Calculated properties

At the DFT-r2SCAN level, MgFe4B4 (magnesium iron boride) (P42/n) shows a mean Bader basin volume V_Bader of Mg of 6.0 Å³, a mean Bader basin volume V_Bader of Fe of 10.9 Å³ and a mean Bader basin volume V_Bader of B of 10.1 Å³.
According to r²SCAN+rVV10, Rb2PaI2Br4 (I4/mmm) has a mean Bader basin volume V_Bader of Rb of 32.1 Å³, a mean Bader basin volume V_Bader of Pa of 20.8 Å³, a mean Bader basin volume V_Bader of I of 50.9 Å³ and a mean Bader basin volume V_Bader of Br of 41.4 Å³.
At the r²SCAN+rVV10 level, CeCd3As3 (Cmcm) shows a mean Bader basin volume V_Bader of Ce of 21.7 Å³, a mean Bader basin volume V_Bader of Cd of 22.6 Å³ and a mean Bader basin volume V_Bader of As of 30.0 Å³.
At the DFT-r2SCAN level, Ti2CrCo (Fm-3m) shows a mean Bader basin volume V_Bader of Ti of 10.8 Å³, a mean Bader basin volume V_Bader of Cr of 16.6 Å³ and a mean Bader basin volume V_Bader of Co of 18.1 Å³.
According to r²SCAN+rVV10, K2PdVS4 (potassium palladium vanadium sulfide) (Fddd) has a mean Bader basin volume V_Bader of K of 21.5 Å³, a mean Bader basin volume V_Bader of Pd of 20.5 Å³, a mean Bader basin volume V_Bader of V of 9.7 Å³ and a mean Bader basin volume V_Bader of S of 30.0 Å³.
According to r²SCAN+rVV10, C14H18Cl2N2 (C2) has a mean Bader basin volume V_Bader of C of 10.5 Å³, a mean Bader basin volume V_Bader of H of 5.0 Å³, a mean Bader basin volume V_Bader of N of 13.5 Å³ and a mean Bader basin volume V_Bader of Cl of 34.8 Å³.
At the r²SCAN+U level, Sr2MnNbO6 (strontium manganese niobium oxide) (C2/c) shows a mean Bader basin volume V_Bader of Sr of 15.8 Å³, a mean Bader basin volume V_Bader of Mn of 7.7 Å³, a mean Bader basin volume V_Bader of Nb of 8.7 Å³ and a mean Bader basin volume V_Bader of O of 12.9 Å³.
According to DFT-r2SCAN, Ca2TiNbN4 (calcium titanium niobium nitride) (P2/m) has a mean Bader basin volume V_Bader of Ca of 11.1 Å³, a mean Bader basin volume V_Bader of Ti of 8.0 Å³, a mean Bader basin volume V_Bader of Nb of 10.4 Å³ and a mean Bader basin volume V_Bader of N of 13.5 Å³.
At the r²SCAN+U+rVV10 level, Rb2NaCrI6 (rubidium sodium chromium iodide) (C2/m) shows a mean Bader basin volume V_Bader of Rb of 30.6 Å³, a mean Bader basin volume V_Bader of Na of 9.5 Å³, a mean Bader basin volume V_Bader of Cr of 11.9 Å³ and a mean Bader basin volume V_Bader of I of 50.2 Å³.
At the DFT-r2SCAN level, CsLu(BH4)4 (I41/a) shows a mean Bader basin volume V_Bader of Cs of 41.1 Å³, a mean Bader basin volume V_Bader of Lu of 12.8 Å³, a mean Bader basin volume V_Bader of B of 4.0 Å³ and a mean Bader basin volume V_Bader of H of 10.9 Å³.
At the DFT-r2SCAN level, La2Au5Ge3 (Ibam) shows a mean Bader basin volume V_Bader of La of 22.4 Å³, a mean Bader basin volume V_Bader of Au of 23.1 Å³ and a mean Bader basin volume V_Bader of Ge of 17.5 Å³.
According to DFT-r2SCAN, intermetallic LaCu9Zn3 (C2/m) has a mean Bader basin volume V_Bader of La of 20.3 Å³, a mean Bader basin volume V_Bader of Cu of 13.6 Å³ and a mean Bader basin volume V_Bader of Zn of 12.9 Å³.
At the DFT-r2SCAN level, strontium hexaaluminate (SrAl12O19) shows a mean Bader basin volume V_Bader of Sr of 15.4 Å³, a mean Bader basin volume V_Bader of Al of 3.3 Å³ and a mean Bader basin volume V_Bader of O of 12.6 Å³.
At the DFT-r2SCAN level, Sc2HfNbO (scandium hafnium niobium oxide) (P4/mmm) shows a mean Bader basin volume V_Bader of Sc of 11.9 Å³, a mean Bader basin volume V_Bader of Hf of 19.9 Å³, a mean Bader basin volume V_Bader of Nb of 31.7 Å³ and a mean Bader basin volume V_Bader of O of 10.9 Å³.
At the DFT-r2SCAN level, La2Cu2Sn3 (Cmcm) shows a mean Bader basin volume V_Bader of La of 23.9 Å³, a mean Bader basin volume V_Bader of Cu of 17.0 Å³ and a mean Bader basin volume V_Bader of Sn of 29.5 Å³.
At the DFT-r2SCAN level, ZnNbO3F (C2/m) shows a mean Bader basin volume V_Bader of Zn of 9.7 Å³, a mean Bader basin volume V_Bader of Nb of 9.7 Å³, a mean Bader basin volume V_Bader of O of 15.5 Å³ and a mean Bader basin volume V_Bader of F of 13.0 Å³.
According to r²SCAN+rVV10, RbCl5 (Cm) has a mean Bader basin volume V_Bader of Rb of 27.1 Å³ and a mean Bader basin volume V_Bader of Cl of 29.5 Å³.
According to r²SCAN+U, ZnFeO(PO4) (Cc) has a mean Bader basin volume V_Bader of Zn of 10.8 Å³, a mean Bader basin volume V_Bader of Fe of 7.6 Å³, a mean Bader basin volume V_Bader of P of 2.9 Å³ and a mean Bader basin volume V_Bader of O of 14.3 Å³.
At the DFT-r2SCAN level, intermetallic HfTaMo (Amm2) shows a mean Bader basin volume V_Bader of Hf of 15.7 Å³, a mean Bader basin volume V_Bader of Ta of 20.1 Å³ and a mean Bader basin volume V_Bader of Mo of 20.6 Å³.
At the DFT-r2SCAN level, Na4Hf2Ge3O12 (R-3c) shows a mean Bader basin volume V_Bader of Na of 9.3 Å³, a mean Bader basin volume V_Bader of Hf of 10.0 Å³, a mean Bader basin volume V_Bader of Ge of 8.0 Å³ and a mean Bader basin volume V_Bader of O of 17.2 Å³.
At the r²SCAN+rVV10 level, antifluorite dipotassium polonide shows a mean Bader basin volume V_Bader of K of 26.3 Å³ and a mean Bader basin volume V_Bader of Po of 78.3 Å³.
According to DFT-r2SCAN, intermetallic Mg14CrCu (P-6m2) has a mean Bader basin volume V_Bader of Mg of 12.3 Å³, a mean Bader basin volume V_Bader of Cr of 58.6 Å³ and a mean Bader basin volume V_Bader of Cu of 41.4 Å³.
At the DFT-r2SCAN level, intermetallic Ca3Pd8In (R3m) shows a mean Bader basin volume V_Bader of Ca of 13.3 Å³, a mean Bader basin volume V_Bader of Pd of 20.1 Å³ and a mean Bader basin volume V_Bader of In of 20.8 Å³.
At the DFT-r2SCAN level, intermetallic YVFe2 (P4/mmm) shows a mean Bader basin volume V_Bader of Y of 16.3 Å³, a mean Bader basin volume V_Bader of V of 11.6 Å³ and a mean Bader basin volume V_Bader of Fe of 18.8 Å³.
At the DFT-r2SCAN level, Pt5Ag4 (I4/mmm) shows a mean Bader basin volume V_Bader of Pt of 17.1 Å³ and a mean Bader basin volume V_Bader of Ag of 14.6 Å³.
According to DFT-r2SCAN, MgRh2Zn2 (P4/mbm) has a mean Bader basin volume V_Bader of Mg of 5.9 Å³, a mean Bader basin volume V_Bader of Rh of 20.8 Å³ and a mean Bader basin volume V_Bader of Zn of 12.6 Å³.
At the DFT-r2SCAN level, intermetallic AgAuSn4 (P2/m) shows a mean Bader basin volume V_Bader of Ag of 21.6 Å³, a mean Bader basin volume V_Bader of Au of 25.5 Å³ and a mean Bader basin volume V_Bader of Sn of 26.3 Å³.
According to DFT-r2SCAN, LiPTeO5 (P-1) has a mean Bader basin volume V_Bader of Li of 3.3 Å³, a mean Bader basin volume V_Bader of P of 2.8 Å³, a mean Bader basin volume V_Bader of Te of 17.2 Å³ and a mean Bader basin volume V_Bader of O of 15.4 Å³.
At the DFT-r2SCAN level, BaMg2In4Ga (R-3m) shows a mean Bader basin volume V_Bader of Ba of 31.2 Å³, a mean Bader basin volume V_Bader of Mg of 10.6 Å³, a mean Bader basin volume V_Bader of In of 36.5 Å³ and a mean Bader basin volume V_Bader of Ga of 21.5 Å³.
According to DFT-r2SCAN, intermetallic Ca3IrSn3 (C2/m) has a mean Bader basin volume V_Bader of Ca of 15.2 Å³, a mean Bader basin volume V_Bader of Ir of 31.4 Å³ and a mean Bader basin volume V_Bader of Sn of 36.6 Å³.
According to DFT-r2SCAN, intermetallic Zr2Ir3Ga (P63/mmc) has a mean Bader basin volume V_Bader of Zr of 13.5 Å³, a mean Bader basin volume V_Bader of Ir of 20.3 Å³ and a mean Bader basin volume V_Bader of Ga of 11.7 Å³.
At the r²SCAN+U level, K2AgCoF6 (potassium silver cobalt fluoride) (P-1) shows a mean Bader basin volume V_Bader of K of 19.1 Å³, a mean Bader basin volume V_Bader of Ag of 17.9 Å³, a mean Bader basin volume V_Bader of Co of 7.3 Å³ and a mean Bader basin volume V_Bader of F of 14.5 Å³.